DFT results

We ran DFT (r2SCAN) on Sc13Ag2 (space group P-1) and found that its electronic DOS at the Fermi energy is 1.10 per eV per atom. When Ga2Ru3Sc2 (space group C2/m) is calculated with DFT (r2SCAN), the real part of the dielectric function at 633 nm is 1.1 and the imaginary relative permittivity (2nk) at 633 nm is 26.